Simulation summary

| Formula | System | Theory | Electronic density of states near the Fermi level (within about 0.4 eV) [states/eV per atom] | Total energy per atom referenced to zero strain [meV atom⁻¹] | Uniaxial stress (tension positive) [GPa] |
|---|---|---|---|---|---|
| parkerite-type Bi$_2$Pd$_3$Se$_2$ | +1.5% strain along the [001] axis, no transverse cell relaxation | vdW-DF | 0.386 | 1.251 | 1.072 |